{"formula": "In2AlN3", "sg": "Cmc21", "xc": "r2SCAN meta-GGA", "G [GPa]": 77, "Young's modulus [GPa]": 200}
{"formula": "Ba3SiO5(112) grown on HfSe3(001)", "xc": "r²SCAN+rVV10", "interfacial work of separation [J/m²]": 0.362, "d_min (film–substrate) [angstrom]": 3.29, "dipole potential step across the interface [eV]": -1.88}
{"formula": "NbSi2(10-10) grown on CaHCl(001)", "xc": "r²SCAN+rVV10", "remark": "this method failed a lab check: work of separation", "interfacial work of separation [J/m²]": 0.537}
{"formula": "WO3(001) grown on LaN(100)", "xc": "r²SCAN+rVV10", "interfacial work of separation [J/m²]": 0.909, "d_min (film–substrate) [angstrom]": 2.56, "dipole potential step across the interface [eV]": 3.33}
{"formula": "YAlO3(100)/Cu3Au(111) interface", "xc": "r²SCAN+rVV10", "remark": "this method failed a lab check: a work of adhesion's change between two substrates", "interfacial work of separation [J/m²]": 1.07, "work of adhesion (lesser of the work of separation and twice the metal surface energy) [J/m²]": 1.07, "contact angle [degrees]": 110}
{"formula": "Cmcm NaAlF4(010) on Fm-3m PbS(110)", "xc": "r²SCAN+rVV10", "interfacial work of separation [J/m²]": 0.295, "d_min (film–substrate) [angstrom]": 2.79, "dipole potential step across the interface [eV]": -0.595}
{"formula": "β-Al0.25Ga1.75O3/β-AlGaO3 on β-AlGaO3(001)", "xc": "a dielectric-dependent hybrid + spin-orbit coupling", "remark": "this method failed a lab check: barrier for holes", "barrier height for holes going from the first layer to the second layer [eV]": 0.110}
{"formula": "PrH2(110) grown on ZrSiSe(001)", "xc": "r²SCAN+rVV10", "interfacial work of separation [J/m²]": 1.07, "d_min (film–substrate) [angstrom]": 2.94, "ΔΦ (film relative to the substrate) [eV]": -3.01}
{"formula": "BeO(10-10) grown on CaTe(100), fit 2", "xc": "r²SCAN+rVV10", "interfacial work of separation [J/m²]": 1.01, "d_min (film–substrate) [angstrom]": 2.41, "dipole potential step across the interface [eV]": -0.281}
{"formula": "cubic ZnS(100)/KF(100) junction", "xc": "r²SCAN+rVV10 with HSE06 band edges", "barrier height for holes going from the film to the substrate [eV]": 3.82, "barrier height for electrons going from the substrate to the film [eV]": -1.18}
{"formula": "InOF(101)/Zn2SnO4(100) [spinel (110)] junction", "xc": "r²SCAN+rVV10 with HSE06 band edges", "barrier height for holes going from the film to the substrate [eV]": -0.539, "barrier height for electrons going from the substrate to the film [eV]": -0.212}
{"formula": "junction between Hg0.0625Cd0.75Mg0.1875Se and HgCdS (Hg content 43.75%) grown on Hg0.5625Cd0.4375S(001)", "xc": "HSE06 + spin-orbit coupling", "barrier height for electrons going from the first layer to the second layer [eV]": -0.520, "barrier height for holes going from the first layer to the second layer [eV]": 0.227, "calculated band gap of the first layer [eV]": 1.56, "calculated band gap of the second layer [eV]": 1.26}
{"formula": "Fe5Ni4", "sg": "I4/mmm", "xc": "r2SCAN meta-GGA", "density [g cm⁻³]": 8.43, "E_hull (compound itself excluded from the hull) [meV per atom]": 9, "energy of cohesion [eV/atom]": 4.75, "density of states at the Fermi level [per eV per atom]": 0.64}
{"formula": "interface between La and AlGaSb2(110)", "xc": "r2SCAN meta-GGA", "interfacial energy per unit area (γ_int) [J/m²]": -2.99}
{"formula": "Sr2Hf7O16", "sg": "R-3", "xc": "DD-r²SCANH with spin-orbit coupling", "E_g^dir − E_g (DD-r2SCANH) [eV]": 0.23}
{"formula": "MgGeP2(001)/LaSF(001) junction", "xc": "r²SCAN+rVV10 with HSE06 band edges", "barrier height for holes going from the film to the substrate [eV]": 2.01, "barrier height for electrons going from the substrate to the film [eV]": 1.74}
{"formula": "I4/mmm In(101) on I4/mcm Mo2B(001)", "xc": "r²SCAN+rVV10", "interfacial work of separation [J/m²]": 2.84, "d_min (film–substrate) [angstrom]": 2.84, "ΔΦ (film relative to the substrate) [eV]": -0.940}
{"formula": "Pt(100) grown on ZrSe3(001)", "xc": "r²SCAN+rVV10", "d_min (film–substrate) [angstrom]": 2.39, "dipole potential step across the interface [eV]": 0.956}
{"formula": "Au(110) grown on Bi2MgO6(110)", "xc": "r²SCAN+rVV10", "remark": "this method failed a lab check: work of separation", "interfacial work of separation [J/m²]": 1.56}
{"formula": "NiGeTeO6", "sg": "P312", "xc": "r²SCAN+U", "ε_misfit (best symmetry-preserving match on α-Al₂O₃(0001)) [%]": 0.60, "MCIA on α-Al₂O₃(0001) (mismatch ≤ 2%) [Å²]": 21, "misfit strain ε on Co(0001) (optimal simple match with symmetry preserved) [%]": 0.6, "lattice-mismatch strain for the best simple fit to an α-Al2O3(0001) substrate [%]": 0.60}
{"formula": "Pnma CaMnO3(010) on P21/c TaON(100)", "xc": "r²SCAN+rVV10 with HSE06 band edges", "barrier height for holes going from the film to the substrate [eV]": -0.678, "barrier height for electrons going from the substrate to the film [eV]": -1.85}
{"formula": "YbIn(100) grown on NaN3(01-12)", "xc": "r²SCAN+rVV10", "d_min (film–substrate) [angstrom]": 2.19, "dipole potential step across the interface [eV]": 0.949}
{"formula": "PrMg(100) grown on tetragonal ZrO2(001)", "xc": "r²SCAN+rVV10", "d_min (film–substrate) [angstrom]": 2.28, "dipole potential step across the interface [eV]": -1.24}
{"formula": "CaF2(110) grown on ZnAl2Se4(100)", "xc": "r²SCAN+rVV10", "interfacial work of separation [J/m²]": 0.146, "d_min (film–substrate) [angstrom]": 3.08, "dipole potential step across the interface [eV]": -0.114}